Simulation summary

Calculations on D03 LaMg₃ (r2SCAN lattice parameters and atomic positions) with GGA-PBEsol yield a resistivity–mean free path product, constant-λ approximation of 16.8 ×10⁻¹⁶ Ω m².
With r²SCAN on r²SCAN+rVV10 geometries, we obtain for a surface Mo atom (bonded to O and 10 Mo, and to Zn of the adsorbate; 1.2 Å below the adsorbate-free surface's top heavy atom; one of 2 alike) beside reacted ZnEt2 (split into C2H5Zn (on Mo) and C2H5 (on Mo)) on Mo(110), with half a layer of O in threefold hollows (2×1) (coverage 0.89 per nm²) (remark: other products may be lower) an atoms-in-molecules (AIM) charge on Mo in the ground state of 0.32 e, a Mo Bader charge (core-hole state, incl. hole charge) of -0.12 e and a highest minus lowest initial-state Mo 3d5/2 core-level shift (CLS) among like atoms of 0.10 eV.
With r²SCAN+rVV10, we obtain for the band of the bend of SiH bonded to three Si (4 modes per cell) at the reacting site after the step SiH3CH3(g) → SiH2CH3* + H* (at two bonded surface atoms (bare Si and bare Si)) on Si(110) surface with all other sites capped by H (simulation cell of 1.3 nm²) (remark: the product may have lower forms) a lowest harmonic frequency in the band of 613 cm^-1 and a harmonic frequency ω of the band's highest-frequency mode of 653 cm^-1.
Calculations on the reaction HCl* → Cl* + H* on Si-terminated C54-TiSi2(111) precovered with 10.3 Cl per nm² (A = 1.36 nm²) with r²SCAN+rVV10//rev-vdW-DF2 (remark: not checked against measurements; the surface itself rearranges; the layer rearranges into a lower form than its reference; an adsorbed state may be short-lived; the layer has a lower arrangement that the search missed; may include a further rebuilding of the surface) yield a Δ_rE for separately adsorbed species of -0.87 eV.
Calculations on the gas-phase ion-pair formation e⁻ + InMe2(SiH3) → InMe2⁺ + SiH3⁻ + e⁻ with ωB97M-V//ωB97X-D3(BJ) (remark: not checked against measurements) yield a thermodynamic threshold energy at 0 K of 7.08 eV.
With r²SCAN+rVV10, we obtain for the etch step (*O)3SiF + H(g) → (*O)2SiF• + *OH (H• breaking the Si-O back bond, from the O side) on amorphous SiO2 with 4.1 OH per nm² (at a site where one Si atom starts bonded to F at 1.58, O at 1.60, O at 1.61, O at 1.63 Å, 1.45 nm² cell) (remark: not checked against measurements; one patch of a glass that a learned potential made; one site of one small amorphous model; the reference surface relaxed to a lower form; the surface is metastable, as it has a lower form) an adsorption energy before reaction (negative if bound) of -0.12 eV and a reaction energy with the separated reactants as the zero of energy of -0.30 eV.
Calculations on a W atom (in Cl3OW; bonded to O and 3 Cl, and to 2 Ru of the surface) of reacted WOCl4 (split into Cl3OW (on Ru) and Cl (on Ru)) on bare Ru(0001) (coverage 0.99 per nm²) with RPBE ΔSCF on r²SCAN+rVV10 geometries (remark: not checked against measurements; other products may be lower; less sure for a transition metal in a compound) yield a ΔBE(W 4f7/2) vs. W bonded to O and 4 Cl in WOCl₄(g) (adsorbate-free surface work function added) of -4.95 eV.
Calculations on an O atom (bonded to 4 In; 3.78 Å from the defect) at interstitial H (charge +1; as a hydroxyl; nearest metals In at 2.6 Å, In at 2.6 Å, In at 2.6 Å, In at 3.1 Å and In at 3.5 Å) in In₂O₃ (amorphous) with r2SCAN meta-GGA (remark: such values missed their lab check; a learned potential made the glass; the sign means little, as η is near 1) yield a ¹⁷O quadrupole coupling constant (C_Q) of 2.34 MHz and an EFG asymmetry parameter η of 0.95.
With r²SCAN+rVV10, we obtain for an unsupported (-111) nanosheet comprising 6 cationic layers of m-ZrO₂ (P21/c) (lanthanum doping in the outermost cation plane, 2 La in place of Zr plus 1 O vacancy per 44 Å², bare surfaces) (remark: not checked against measurements) a solution energy (hexagonal La₂O₃ consumed, monoclinic ZrO₂ formed) of -0.482 eV per La and a change in the vacuum level difference across the slab relative to the undoped slab (surface closer to the dopants minus surface farther away) of -1.50 eV.
Calculations on W(NtBu)2(NMe2)2 adsorbed on hydroxylated bixbyite Y2O3(111), with 3.1 bridging OH per nm² (undissociated, 0.52 molecules/nm²) with HSE06-D3//r²SCAN+rVV10 (remark: not checked against measurements; a bond of the surface opens) yield an E_ads (negative for stable adsorption) of -2.39 eV.
With r²SCAN+rVV10//rev-vdW-DF2, we obtain for the reaction Ti(CH3)Br3* + H* → TiBr3* + CH4* on Al-terminated Al3Ti(110) (remark: this method puts whole depositions too far uphill; may include the slab's own magnetism; the program warned about an electronic state) a Δ_rE for separately adsorbed species of -0.31 eV.
Calculations on gaseous Rh(EtCp)2 (name: bis(ethylcyclopentadienyl)rhodium) with r²SCAN-D4//ωB97X-D3(BJ) (remark: not checked against measurements; a ground state's spin is unsure) yield an adiabatic EA of 0.23 eV and a vertical detachment energy of the anion of 0.84 eV.
With r²SCAN+rVV10, we obtain for hydroxylated monoclinic HfO₂(-111) with terminal and bridging OH coverages of 2.3 and 2.3 per nm², in which 0.8 OH per nm² have been replaced by Br (cell area 1.31 nm²) (remark: from a provisional projection) a mean ICOHP for Br-Hf pairs where the added Br binds to 1 Hf of -3.10 eV and a mean BO(Br–Hf) by ICOBI, added Br bonded to 1 Hf of 0.53.
Calculations on a single nitrogen vacancy near the interface of fully strained Al₀.₂₅Ga₀.₇₅N on (0001)-oriented GaN (Ga-face GaN(0001)/Al₀.₂₅Ga₀.₇₅N, interface no. 1, 1.6 Å on the GaN side) with TASK (remark: one site in one model; the same calculation in HSE06 missed its lab check) yield a defect transition level (+1/0) above E_V of GaN of 2.66 eV and a defect transition level (0/-1) above E_V of GaN of 2.71 eV.
Calculations on oxygen interstitial in low-density a-InGaZnO₄ with a density of 4.75 g cm⁻³ (site forming a peroxide O–O dimer in charge state 0, first O bound to In (2.17, 2.25 Å), second to Zn (2.09 Å) and In (2.16 Å), Fermi energy at the conduction band edge, with respect to ½O₂) with DD-PBE0 (remark: a learned potential made the glass; not checked against measurements, and a related check on crystals missed; one site in one model) yield a defect formation energy, q = 0 of 0.45 eV.
With r2SCAN meta-GGA, we obtain for an O atom (neighbours Zn at 1.90 Å (which has 4 O), Zn at 1.95 Å (4 O), Zn at 2.13 Å (4 O), In at 2.15 Å (6 O); 2.44 Å from the defect) at interstitial H (charge -1; as H on metal; nearest metals Zn at 1.7 Å, Zn at 1.7 Å, Zn at 2.6 Å, Zn at 2.6 Å and Zn at 2.7 Å) in non-crystalline In-Zn oxide of metal composition In:Zn = 1:3 (remark: not checked against measurements; a learned potential made the glass; usually not the lowest form at this charge; without the cell's charged background, about 0.2 eV higher per unit of positive charge; with the core hole its sign may differ) an initial-state O 1s core-level binding energy shift relative to the O average in the defect-free film of -0.45 eV and an O 1s binding energy shift in the initial-state approximation, relative to the same atom without the defect of -0.85 eV.
With r²SCAN+rVV10, we obtain for the reaction Te (adatom) + As (top layer) → Te (top layer) + As (adatom) (an adatom's exchange into the top layer) on clean (110) surface of InAs (surface supercell of 1.57 nm²) (remark: not checked against measurements; a lower path may exist) an energy barrier of 1.18 eV and an energy barrier of the reverse step of 0.81 eV.
With optB88-vdW//rev-vdW-DF2, we obtain for CH₃CH* → CH₂CH* + H* on the Mo/N-terminated β-Mo₂N(001) surface (remark: the same calculation in rev-vdW-DF2 missed its lab check) an activation energy (E_a) relative to the adsorbed reactant state of 0.42 eV.
With PBE0-D3(BJ)//ωB97X-D3(BJ), we obtain for the protonolysis reaction TaF₅ + HN(CH₃)₂ → Ta(N(CH₃)₂)F₄ + HF in the gas phase (remark: the same calculation in ωB97M-V missed its lab check on transition metals' reaction enthalpies) an enthalpy of reaction at 298 K of 45.3 kJ/mol.
With r2SCAN meta-GGA, we obtain for Co_C in WC [P-6m2] a partial charge on cobalt from Bader analysis of -0.50 e, a local magnetic moment on Co of 0.0 μB, a relaxation volume of 8.5 Å^3, a shortest Co-W interatomic distance of 2.22 angstrom and a shortest Co-C interatomic distance of 2.47 angstrom.
With HSE06 at r²SCAN's lattice, we obtain for Zr on Ga's site next to interstitial O in β-Ga2O3 [C2/m] (charge +1, at a 6-fold site of Ga and a 3-fold site of O, C1 symmetry) (remark: the structure may be metastable in r2SCAN) an O–O bond length at the defect (80-site supercell, single k-point) of 1.468 angstrom.
Calculations on the reaction N-H* + Hf(NEtMe)4 → N-Hf(NEtMe)3* + HNEtMe (Hf(NEtMe)4 = tetrakis(ethylmethylamido)hafnium) at a full inhibitor layer of acetic acid (bound by AcOH + NH2* → C2H3O2* + NH3; 4.3 per nm²), less one molecule per cell, on amorphous Si₃N₄ with 4.3×10¹⁴ cm⁻² NH₂ and 4.3×10¹⁴ cm⁻² NH (1.16 nm² surface unit cell, gas-phase pressure of 10 Pa) with transition-state theory on HSE06-D3(BJ)//r²SCAN+rVV10 (remark: not checked against measurements; crowded by its periodic images; its edge-sharing tetrahedra may be unusually reactive; one patch of a glass that a learned potential made; the slab has a lower form; with estimated vibrations) yield a log10 of net reaction events per site per second at 150 °C, disregarding competing reactions of -8.3, a log10 of net reaction events per site per second at 250 °C, disregarding competing reactions of -7.7 and a log10 of net reaction events per site per second at 350 °C, disregarding competing reactions of -7.3.
Calculations on the gas-phase dissociative ionization e⁻ + SnH2(thf) → SnH(thf)⁺ + H + 2 e⁻ (thf: tetrahydrofuran) with B2GP-PLYP-D3(BJ)//ωB97X-D3(BJ) (remark: not checked against measurements) yield a thermodynamic threshold energy at 0 K of 8.32 eV.
Calculations on a single substitutional Cu impurity in the surface plane of Ir(111) with RPBE on rescaled rev-vdW-DF2 geometries (remark: the same calculation in rev-vdW-DF2 missed its lab check on pure metals) yield a Cu_Ir defect formation energy with chemical potentials from solid Cu and solid Ir of 0.06 eV and a segregation energy E_seg with respect to the same type of site at a depth of 4.4 Å (negative if this site is favoured) of -0.54 eV.